First-principles data

formula, space group, system, functional, volume per atom [Å³ per atom]
HgPbS2, R-3m, under an applied pressure of 6 GPa, DFT-LDA, 21